Calculated properties

According to PBEsol, the (010) face of monoclinic FeAuSb4 (space group P2_1/c) (9.6-Å-thick slab) has a surface energy γ of 0.7 J m⁻².